DFT results

Calculations on Hf₅In₂Al in I4/mmm, No. 139 with r2SCAN meta-GGA yield a DOS at EF of 0.82 per eV per atom.
With r2SCAN meta-GGA, we obtain for Sc₂IrGa₈ in P4/mmm, No. 123 a DOS at EF of 0.32 per eV per atom.
With r2SCAN meta-GGA, we obtain for CaLaPd₂ in Amm2, No. 38 a DOS at EF of 0.55 per eV per atom.
With r2SCAN+U+rVV10, we obtain for Ca2YbCu2O4Br2 in I4/mmm a DOS at EF of 0.53 per eV per atom.
With r2SCAN meta-GGA, we obtain for Y₂NiZn in Amm2, No. 38 a DOS at EF of 0.85 per eV per atom.
With r2SCAN meta-GGA, we obtain for Ti2NbV2B6 in Cmmm a DOS at EF of 0.24 per eV per atom.
Calculations on CaPdBN in P4/nmm with r2SCAN meta-GGA yield a DOS at EF of 0.090 per eV per atom.
With r2SCAN meta-GGA, we obtain for ordered ScTe₀.₅Se₀.₅ in P-6m2, No. 187 a DOS at EF of 0.59 per eV per atom.
With r2SCAN meta-GGA, we obtain for BaCaMgAl in F-43m, No. 216 a DOS at EF of 0.77 per eV per atom.
Calculations on Ni₂BeSi₂ in P-3m1, No. 164 with r2SCAN meta-GGA yield a DOS at EF of 0.21 per eV per atom.
With r2SCAN meta-GGA, we obtain for BaGa2Al2 in P4/nmm a DOS at EF of 0.20 per eV per atom.
With r2SCAN meta-GGA, we obtain for δ-Ti3Hg in Pm-3m a DOS at EF of 0.60 per eV per atom.
With r2SCAN meta-GGA, we obtain for ScHfN₂ in P4/mmm, No. 123 a DOS at EF of 0.21 per eV per atom.
With r2SCAN+U, we obtain for BaSrNiO₄ in I4mm, No. 107 a DOS at EF of 0.59 per eV per atom.
Calculations on Chevrel-phase EuMo₆Se₈ with r2SCAN meta-GGA yield a DOS at EF of 0.64 per eV per atom.
With r2SCAN meta-GGA, we obtain for Ca₂MnRh₃As₄ in P-4m2, No. 115 a DOS at EF of 0.60 per eV per atom.
Calculations on Ni₂Rh in Cmcm, No. 63 with r2SCAN meta-GGA yield a DOS at EF of 0.84 per eV per atom.
Calculations on La₂Ir₂CuSi₃ in Amm2, No. 38 with r2SCAN meta-GGA yield a DOS at EF of 0.47 per eV per atom.
Calculations on DyCd in Pm-3m, No. 221 with r2SCAN meta-GGA yield a DOS at EF of 0.93 per eV per atom.
Calculations on TiFeAs in P-62m, No. 189 with r2SCAN meta-GGA yield a DOS at EF of 0.48 per eV per atom.
Calculations on SrNb₂As₂ in I4/mmm, No. 139 with r2SCAN meta-GGA yield a DOS at EF of 0.39 per eV per atom.
Calculations on RaAl₄ in I4/mmm, No. 139 with r2SCAN meta-GGA yield a DOS at EF of 0.23 per eV per atom.
Calculations on Pd8SnTe2 in Cm with r2SCAN meta-GGA yield a DOS at EF of 0.35 per eV per atom.
With r2SCAN meta-GGA, we obtain for FeNi₃ in I4/mmm, No. 139 a DOS at EF of 0.98 per eV per atom.